Calculated properties

Task: estimate the DFT-LDA result for L10 ZnPt (110) in P4/mmm (12.2 Å thick layer) (remark: doubtful).
Answer: electronic density of states near the Fermi level (within about 0.2 eV) 0.240 states/eV per atom

Q: What does PW91 give for B2 nickel monoaluminide (110) (10.1 Å thick layer)?
A: The electronic density of states near the Fermi level (within about 0.2 eV) is 0.493 states/eV per atom.

Task: estimate the rev-vdW-DF2 result for δ′-dititanium nitride (001) (6.6 Å thick layer).
Answer: electronic density of states near the Fermi level (within about 0.2 eV) 0.668 states/eV per atom

Task: estimate the r2SCAN meta-GGA result for 2H-metallic silver (0001) (19.1 Å thick layer).
Answer: electronic density of states near the Fermi level (within about 0.2 eV) 0.282 states/eV per atom

Q: What does optB88-vdW give for the (0001) surface of Ru-Ga compound Ru3Ga in P63/mmc (4.3 Å thick layer)?
A: The electronic density of states near the Fermi level (within about 0.2 eV) is 1.164 states/eV per atom.

Task: estimate the DFT (PBEsol) result for Cr3GeN in P-421m (remark: doubtful: the average over energy may be far from the value at the Fermi level itself, and can even change the other way).
Answer: electronic density of states near the Fermi level (within about 0.2 eV) 0.943 states/eV per atom

Q: What does DFT (PBEsol) give for α-Bi2Pd in C2/m?
A: The electronic density of states near the Fermi level (within about 0.2 eV) is 0.365 states/eV per atom.

Q: What does DFT (PBE) give for the (100) surface of Ti-Mo compound Ti2Mo3 in C2/m (12.7 Å thick layer)?
A: The electronic density of states near the Fermi level (within about 0.2 eV) is 1.153 states/eV per atom.